Calculated properties

* N on O's site near the interface of amorphous HfO2 on amorphous SiO2, 0.7 Å into the amorphous HfO2 from interface 1, at a site bonded to 1 Hf + 1 Si: HSE06 (remark: one site in one model; a metastable level; this method missed its lab check; includes rebonding) ΔQ = (Σ mi ΔR_i²)^½ between charge states +1 and 0 11.2 amu^½ Å
* single Al adatom on the Rh(110) surface: transition-state theory on RPBE with PBEsol's prefactor (remark: the same calculation in r2SCAN+rVV10 missed its lab check on barriers) hopping rate per path in the easiest direction at 25 °C 1.7e+08 s⁻¹, hopping rate per path in the easiest direction at 100 °C 1.2e+09 s⁻¹, hopping rate per path in the easiest direction at 250 °C 1.2e+10 s⁻¹, hopping rate per path in the easiest direction at 400 °C 4e+10 s⁻¹
* initially adsorbate-free Cu(111) slab with O added at an areal density of 1.5 nm⁻², recoil ejection of O from the surface, O recoil perpendicular to and away from the surface, outermost site, 3 O–Cu surface bonds, cell area 0.66 nm², 0 K: r²SCAN (remark: this method missed its lab check on differences between elements' cohesive energies) E_removal (neutral O to infinite separation, unrelaxed) 4.70 eV
* Al≡Si3 in place of •C≡Si3 near the {0001} 4H-SiC–SiO₂ interface, depth 0.9 Å in the 4H-SiC, SiO₂ on C-face (0001̄), interface 2: HSE06 (remark: one site in one model; a metastable level; includes a wider rearrangement of the stack; its depth differs with its charge; this method missed its lab check) E(+4/+3) − EV in terms of the 4H-SiC valence band edge 0.62 eV, E(+3/+2) − EV in terms of the 4H-SiC valence band edge 0.50 eV
* gas-phase protolysis SiH3N(CH3)2 + CH3C(O)OH → SiH2(N(CH3)2)(OC(CH3)(O)) + H2: CCSD(T)//ωB97X-D3(BJ) molar reaction enthalpy ΔrH at T = 298 K -102.7 kJ/mol
* c-silicon, substitutional S paired with substitutional As (S_Si–As_Si), charge 0, spin 1/2, about Cs symmetry, nucleus: Si with 1 S at 2.28 Å and 3 Si at 2.33 to 2.36 Å, 3.95 Å from the atom with the most spin: HSE06 (remark: the cell is far too small for this state; the isotropic part lacks core polarization) ²⁹Si A-tensor principal component of least magnitude -15.4 MHz, median-magnitude eigenvalue of A(²⁹Si) -15.8 MHz, ²⁹Si A-tensor eigenvalue of greatest magnitude -38.9 MHz
* monoclinic HfO₂(001) with 7.6 bridging OH nm⁻², etch step *Hf + *OH + HF(g) + NH3(g) → *Hf-F + H2O(g) + NH3(g) (HF turning OH into H2O, with NH3 as the proton's relay), 1.06 nm^2 surface supercell: rev-vdW-DF2//r2SCAN+rVV10 (remark: not checked against measurements; a barrierless path may exist; a higher saddle may lie on the way; the product is barely a minimum; the saddle covers only a later part of the step; the saddle covers only part of the step) reverse barrier from the adsorbed products 0.01 eV
* alpha-quartz silica (No. 154), S-for-O substitution paired with an Al-for-Si substitution (S_O–Al_Si), charge +3, atom: Al with 4 O at 1.65 to 1.89 Å, part of the defect: r²SCAN ground-state Bader charge of Al 2.49 e
* SiCl₂OCH₃ adsorbed on silicon-terminated ZrSi₂(021) (lattice axes c < a < b): r2SCAN+rVV10//rev-vdW-DF2 (remark: the same calculation in rev-vdW-DF2 missed its lab check) formation energy against CH₄(g), H₂O(g), SiH₄(g), HCl(g) and H₂(g) -2.96 eV
* unsaturated bond on three-coordinate Si (nearest neighbors Ge, O and Si) near the boundary between SiO₂ and the (001) face of Si₀.₅Ge₀.₅ strained to the lattice parameter of Si, 0.7 Å into the Si0.5Ge0.5 from interface 2, total charge 0, reaction: Si-H + H′2 → Si-H′ + HH′: r²SCAN (remark: one path at one site in one model; the products have a lower arrangement; the same calculation in HSE06 missed its lab check) final-state energy EFS measured from the neutral passivated site and gas-phase H₂ at infinite separation 0.85 eV
* reaction CHC* → CH* + C* on Ru/Si-terminated CsCl-type RuSi(110) precovered with 14.4 Si per nm², cell cross-section 0.97 nm^2: harmonic transition-state theory on RPBE//rev-vdW-DF2 (remark: the surface itself rearranges; an adsorbed state may be short-lived) log10(k_rev/s⁻¹) at 300 °C, per site at unit coverages -10.4
* Nb_5 on clean Ti-terminated TiN(111), unreacted on the surface: RPBE (remark: the same calculation in r2SCAN+rVV10 missed its lab check; the slab's magnetism may be an artefact) E(heaped or upright) − E(flat-lying) 0.86 eV
* amorphous In-Ga oxide (In:Ga = 1:5), O atom (neighbours Ga at 1.86 Å (which has 5 O), Ga at 1.89 Å (3 O), In at 2.11 Å (5 O); 2.44 Å from the defect) at an O vacancy (charge 0; the missing O was bonded to 3 Ga; nearest metals Ga at 1.4 Å, Ga at 1.6 Å, Ga at 2.8 Å, Ga at 3.2 Å and Ga at 3.4 Å), 1 eV broadening, energy scale calibrated to ZnO's measured peak: LAK with a full core hole on r2SCAN geometries (remark: such values missed their lab check; a learned potential made the glass) oxygen K-edge photoabsorption onset (defined by σ reaching 0.25 Mb) 532.45 eV, center of gravity of the O K-edge absorption from 528 to 548 eV 538.93 eV, 1st peak energy in O K-XANES (of 2 peaks) 534.1 eV, O K-edge XAS peak position (peak 2 of 2) 540.8 eV
* (100)-oriented MgO with a clean surface, ligand transfer O* + BBr3 → O-BBr2* + Br*, which hands Br to a top Mg atom (originally bonded to 5 O), 1.41 nm^2 surface supercell: rev-vdW-DF2//r2SCAN+rVV10 (remark: not checked against measurements; the ligand ends on another atom; the saddle may be that of another motion) energy barrier from the adsorbed state 0.73 eV, ΔETS (relative to the separated reactants) -1.35 eV, reverse reaction barrier 0.06 eV
* CH₃CH₂I* → CH₃CHI* + H* on Mo(110) precovered with 10.7 O/nm², cell cross-section 1.12 nm^2: r2SCAN+rVV10//rev-vdW-DF2 (remark: the same calculation in rev-vdW-DF2 missed its lab check on clean surfaces' barriers; the layer has a lower arrangement that the search missed; the layer rearranges into a higher form than its reference, and a lower one may exist; the clean surface's value is doubtful; further bonds break past the saddle) coverage-induced shift of the transition-state energy from its clean-surface value, both relative to the gas phase 1.12 eV
* (0001) surface of β-Si₃N₄ covered with NH₂ (6.0 nm⁻²) and NH (6.0 nm⁻²), reaction N-SiH2(NHtBu)* + H → N-SiH(NHtBu)* + H2 (hydrogen abstraction by a radical; following N-H* + SiH2(NHtBu)2 → N-SiH2(NHtBu)* + tBuNH2; the grafted Si is bonded to one NH of the surface), slab area 1.50 nm² per cell: r2SCAN+rVV10 (remark: not checked against measurements) final-state energy with the by-product desorbed, referenced to the isolated reactants -0.64 eV, energy of the separated products relative to the separated reactants for the best site identified -0.71 eV, energy of reaction with all products still adsorbed, relative to the isolated reactants -0.69 eV, volatile by-product desorption energy 0.05 eV
* monoclinic ZrO₂ (P21/c) with compensating vacancies on 1.56% of the O sites and 6.25 cat.% Al successively filling adjacent cation planes perpendicular to the b axis of the polar phase, no applied stress or strain, modeled with a Zr₃₀Al₂O₆₃ cell: r2SCAN+rVV10 (remark: not checked against measurements) energy relative to the polar orthorhombic Pca2_1 phase -31.9 meV per formula unit
* single Au adatom on Ti(0001) with both in-plane lattice constants reduced by 3%: transition-state theory on r2SCAN+rVV10 with PBEsol's prefactor (remark: not checked against measurements; the clean slab's structure differs between functionals; only a scale, as the barrier is under 3 kT) hopping rate per path in the easiest direction at 25 °C 2.1e+11 s⁻¹, hopping rate per path in the easiest direction at 100 °C 3.2e+11 s⁻¹, hopping rate per path in the easiest direction at 250 °C 4.9e+11 s⁻¹, hopping rate per path in the easiest direction at 400 °C 6.3e+11 s⁻¹
* monoclinic gallium oxide, Li interstitial paired with an In-for-Ga substitution (Liᵢ–In_Ga), charge +1, on the Ga site with 6 O at 1.94 to 2.07 Å, atom: O with 1 Li at 1.81 Å, 2 Ga at 1.86 to 2.02 Å and 1 In at 2.12 Å, 1.8 Å from the defect: PBEsol ΔSCF on r2SCAN geometries (remark: such values missed their lab check) O 1s BE shift referenced to the same crystallographic site in the pristine host 0.47 eV, O 1s core-level shift with respect to the site-averaged pristine bulk value 0.25 eV
* ordinary O atom close to the interface between amorphous SiO₂ and the underlying β-Ga₂O₃(2̄01), 0.4 Å into the amorphous SiO2 from interface 1, total charge +1, reaction: O-H → H on another O, sought towards the channel's middle: HSE06 (remark: one path at one site in one model; the reactants have a lower arrangement; not checked against measurements) Ea,fwd 1.14 eV, ΔE_rxn 0.70 eV
* ordered Hf₀.₅Zr₀.₅O₂ (No. 7), W-for-Hf substitution paired with a Sc-for-Hf substitution (W_Hf–Sc_Hf), polar orthorhombic phase, Hf and Zr in alternate (001) planes, charge 0, spin 1/2, about C1 symmetry, nucleus: Zr with 7 O at 2.03 to 2.27 Å, 3.41 Å from the atom with the most spin: HSE06 (remark: hardly checked against measurements for such a metal; the isotropic part is numerically unsure by about 3 MHz; the isotropic part lacks core polarization) a_iso(⁹¹Zr) -7.65 MHz
* adsorbed NH₃ on Ir(111) with preadsorbed Cl at 7.8 atoms/nm², cell cross-section 1.03 nm^2: rev-vdW-DF2 (remark: the layer rearranges into a higher form than its reference, and a lower one may exist; the search may have missed a lower arrangement of the layer) Bader charge on the adsorbate (net) 0.25 e, ΔΦ_ads -0.41 eV, highest unscaled harmonic adsorbate frequency ω_max 3204 1/cm
* orthorhombic TiSi₂ (titanium disilicide) (No. 70), freestanding (111) thin film (t = 1.24 nm), axes labelled so that a is shortest and c longest, 20-layer slab, both surfaces Si-terminated, cut plane 0.28 Å above the next Si layer, 4.4 O atoms/nm² in an ordered overlayer on the upper surface, T = 300 K, transport along [11̄0], atomic-sphere projection: r²SCAN (remark: partly reconstructed from the ideal cut) G_ads/G_total (ballistic, adsorbed O) 1.1 %, fraction of the ballistic conductance carried by layer 1 from the top (Si) 1.8 %, fraction of the ballistic conductance carried by layer 2 from the top (Si) 2.0 %, fraction of the ballistic conductance carried by layer 3 from the top (Si) 2.5 %, fraction of the ballistic conductance carried by layer 4 from the top (Ti) 13.2 %, fraction of the ballistic conductance carried by layer 5 from the top (Ti) 10.8 %
* clean anatase-TiO₂(101) slab, N atom (bonded to N and O) of intact adsorbed N2O, coverage 0.86 × 10¹⁴ cm⁻²: r2SCAN ΔSCF on r2SCAN+rVV10 geometries (remark: less sure, as electrons probably drifted into a level that the hole pulls down) N 1s core ionization energy (relative to the vacuum level of the surface with no adsorbate, calibrated using one experimental peak) 411.29 eV
* SiHCl2 adsorbed on Co/Si-terminated CoSi(100) precovered with 0.6 iPr-dad per nm², 1.56 nm² cell, iPr-dad: 1,4-diisopropyl-1,4-diazabutadiene: rev-vdW-DF2 shortest Si–Co bond length between adsorbate and surface 2.23 Å, shortest Si(adsorbate)–Si(surface) bond length 2.63 Å, shortest H–Co bond length between adsorbate and surface 1.57 Å, shortest Cl–Co bond length between adsorbate and surface 2.48 Å, maximum Cl–Si bond distance in the adsorbate 2.23 Å, d(Si–H) in the adsorbate 1.82 Å
* interstitial H in amorphous In-Sn-O with an In/Sn atomic ratio of 9/1, Δμ = 0 relative to ½H₂, EF = CBM, sample 1 with 153 atoms: r²SCAN (remark: a learned potential made the glass; not checked against measurements) minimum formation energy among the sites for charge +1 -1.79 eV, formation energy at the energetically preferred site for net charge -1, taking only the hydride form for the -1 state 1.55 eV
* Sn_Zn point defect close to the interface of amorphous Al₂O₃ on amorphous InGaZn₄O₇, distance to interface 2 = 1.4 Å, in a-InGaZn₄O₇, O coordination number 4: HSE06 (remark: one site in one model; a metastable level; the glass itself may hold the carrier; this method missed its lab check; includes rebonding) ε_vert(+1→0) − E_VBM(a-InGaZn₄O₇) 2.72 eV, E_rel (q: +1 → 0, after the vertical transition) 0.96 eV, ε_vert(0→+1) − E_VBM(a-InGaZn₄O₇) 0.61 eV, E_rel (q: 0 → +1, after the vertical transition) 1.16 eV, ΔQ = (Σ mi ΔR_i²)^½ between charge states +1 and 0 3.8 amu^½ Å
* gas-phase dissociative ionization e⁻ + W(CO)4(thf) → W(CO)3(thf)⁺ + CO + 2 e⁻, thf: tetrahydrofuran: PBE0-D3(BJ)//ωB97X-D3(BJ) (remark: not checked against measurements) thermochemical threshold Eth(0 K) 8.87 eV
* HF₂⁻ attack on cluster-modeled low-k organosilicate (Si(OH)₃-CH₃) in water with Si-C bond rupture, 2 additional explicit H₂O, etchant at 1 mol L⁻¹, alternative pathway (direct, no adduct) rather than the lowest found: ωB97M-V/C-PCM//B3LYP-D4 (remark: this method missed its lab check) effective activation Gibbs energy at 25 °C (maximum rise above the lowest preceding minimum, reactants included) 169.0 kJ/mol
* Al(N(CH₃)₂)2F(ad) → Al(N(CH₃)₂)2(ad) + F(ad) on Ni₂Al₃(101̄1) (Al-terminated): rev-vdW-DF2 (remark: this method puts whole depositions too far uphill) reaction energy relative to isolated adsorbed species, without coadsorbate interactions 0.48 eV
* a-GaZnO (Ga:Zn = 2:1), O atom (neighbours Ga at 1.90 Å (which has 3 O), Ga at 1.93 Å (5 O), Zn at 2.12 Å (4 O), Ga at 2.14 Å (5 O); 3.04 Å from the defect) at an O vacancy holding one H (charge 0; as H on metal; the missing O was bonded to 2 Ga and 2 Zn; nearest metals Ga at 1.8 Å, Ga at 2.0 Å, Zn at 2.1 Å, Zn at 2.7 Å and Zn at 2.8 Å): HSE06 on r2SCAN geometries (remark: not checked against measurements; a learned potential made the glass; this form is never the stable one in HSE06) isotropic ¹⁷O hyperfine constant a_iso -85.0 MHz, ¹⁷O HFC tensor principal value of least magnitude -72.0 MHz, oxygen-17 principal hyperfine parameter A of intermediate magnitude -72.0 MHz, largest-magnitude principal value of the ¹⁷O hyperfine tensor -112 MHz
* interstitial H near the interface of Al2O3 on cation-terminated In0.5Ga0.5As(001), 0.6 Å into the amorphous Al2O3 from interface 1, the upper cation-terminated (001) face of In0.5Ga0.5As against Al2O3, bonded to 1 O at charge +1, bonded to 1 O at charge -1, Fermi level at the VBM of In0.5Ga0.5As, against H2 molecules: HISS (remark: one site in one model; includes a wider rearrangement of the stack; the H stays a proton, with its electrons on the stack's own atoms; not checked against measurements) defect formation energy E_f for q = -1 1.96 eV